Computed values

formula & symmetry & theory & wavelength of the dip in R(λ) [nm] & dip reflectance [%] \\
\hline
tetragonal LaYBiO2 & I4mm, #107 & r2SCAN & 550 & 11 \\
Sr2RhZn3Ge4 & P-4m2 & r2SCAN & 560 & 46 \\
monoclinic Na3PdAs3 & C2/m, #12 & r2SCAN & 640 & 28 \\
monoclinic Ba3IrZn & P2_1/m, #11 & r2SCAN+rVV10 & 650 & 42 \\
C1b MnAuSb & - & r2SCAN & 690 & 57 \\
hexagonal BaZn2Ga3 & P6/mmm, #191 & r2SCAN & 580 & 61 \\
ScZr2Ru5B2 & P4/mbm & r2SCAN & 660 & 44 \\
monoclinic Sr2GaSi & P2_1/m, #11 & r2SCAN & 520 & 39 \\
orthorhombic La2Pt2In & Cmmm, #65 & r2SCAN & 450 & 42 \\
LaMg11Cu & C2/m & r2SCAN & 440 & 72 \\
ScAu8 & I4/mmm & r2SCAN & 520 & 36 \\
orthorhombic Y2Ru3 & Cmce, #64 & r2SCAN & 580 & 55 \\
orthorhombic Ba2Pd2Bi & Immm, #71 & r2SCAN+rVV10 & 730 & 37 \\
hexagonal Nb4InSnC2 & P-6m2, #187 & r2SCAN & 680 & 45 \\
hexagonal MgNiAl9 & P6_3/mmc, #194 & r2SCAN & 660 & 70 \\
cubic AgAuTe & F-43m, #216 & r2SCAN & 670 & 34 \\
tetragonal Ba2InGa4Ge3 & P-4m2, #115 & r2SCAN & 620 & 56 \\
tetragonal SrCa2LaPd & P4/mmm, #123 & r2SCAN & 580 & 56 \\
orthorhombic MgSi & Cmcm, #63 & r2SCAN & 710 & 40 \\
tetragonal BaAuSn2Ge & I4mm, #107 & r2SCAN & 690 & 56 \\
Cr3Mn & Immm & r2SCAN & 550 & 40 \\
tetragonal TiVCr & I4mm, #107 & r2SCAN & 490 & 50 \\
ScNi2Cu3 & P6/mmm & r2SCAN & 480 & 55 \\
orthorhombic La3IrAu & Cmcm, #63 & r2SCAN & 430 & 31 \\